Simulation summary

F-43m ScAuSn(110) grown on P42/nmc ZrO2(100) | r2SCAN+rVV10 | work of interfacial separation: 1.60 J m⁻² | minimum distance across the interface d_min: 1.95 angstrom | interfacial dipole: 1.30 eV
Pnma NdScO3(001) grown on Pm-3m BaSnO3(110) | r2SCAN+rVV10 | work of interfacial separation: 3.19 J m⁻² | minimum distance across the interface d_min: 2.07 angstrom | interfacial dipole: -0.485 eV